First-principles data

When the aqueous conversion of [Ce(C2H5O7P2)(OH)(H2O)5]⁻ (square antiprismatic, doublet, ligand bound by 2 phosphoryl O, protonated at alcohol O and phosphoryl O) to [Ce(C2H5O7P2)(OH)(H2O)4]⁻ (capped octahedral, doublet, ligand bound by 2 phosphoryl O, protonated at alcohol O and phosphoryl O) (balanced by liquid water; ligand, in any protonation state: 1-hydroxyethane-1,1-diphosphonate) is calculated with r²SCAN-D4/SMD//B3LYP-D4 with no outer waters (remark: not checked against measurements; Ce's f orbital was held fixed, which can move it by several kJ/mol), the change in standard Gibbs free energy at 25 °C is 4.0 kJ/mol. When the aqueous conversion of [Ce(H3SiO4)(OH)(H2O)6]⁺ (square antiprismatic, doublet, ligand bound by 1 O, protonated at O ×3) to [Ce(H2SiO4)(H2O)7]⁺ (dodecahedral, doublet, ligand bound by 1 O, protonated at O ×2) (balanced by liquid water; ligand, in any protonation state: silicate) is calculated with PBE0-D3(BJ)/SMD//B3LYP-D4 with no outer waters (remark: not checked against measurements), the change in standard Gibbs free energy at 25 °C is 20.5 kJ/mol.